First-principles data

compound, space group, functional, θD from elastic constants [K]
NbTaLi2O6, No. 148, PBE, 609.5
AlInCu2O4, No. 12, PBE, 442.2